Computed values

We ran transition-state theory on r2SCAN+rVV10 with PBEsol's prefactor on one adsorbed Al atom at a B-type step (triangular microfacet) of Al(111) with an alternating Al–Mn step edge (remark: this method missed its lab check on barriers; the added element's arrangement is assumed) and found that its rate per path of descending the step by exchange (25 °C) is 2.5e+10 s⁻¹. When one adsorbed iron atom at a step with a triangular microfacet (B type) on the (111) surface of copper is calculated with transition-state theory on PBEsol with r2SCAN+rVV10's prefactor (remark: the same calculation in r2SCAN+rVV10 missed its lab check on barriers; the prefactor is assumed, and may be tenfold off; only a scale, as the barrier is under 3 kT), the rate per path of descending the step by exchange (100 °C) is 1.2e+11 s⁻¹, the rate per path of descending the step by exchange (250 °C) is 2.8e+11 s⁻¹ and the rate per path of descending the step by exchange (400 °C) is 4.4e+11 s⁻¹. We ran transition-state theory on PBEsol on a single Co adatom at a close-packed step on the Rh(100) surface (remark: the same calculation in r2SCAN+rVV10 missed its lab check on barriers; the prefactor is assumed, and may be tenfold off) and found that its rate per path of descending the step by exchange (25 °C) is 5.2e-05 s⁻¹, its rate per path of descending the step by exchange (100 °C) is 0.13 s⁻¹, its rate per path of descending the step by exchange (250 °C) is 900 s⁻¹ and its rate per path of descending the step by exchange (400 °C) is 120000 s⁻¹.